Computed values

Fe₃Ni₂ (P4/mmm), -2% biaxial strain in the (001) plane by DFT-PBEsol -> mean atomic volume 11 A^3/atom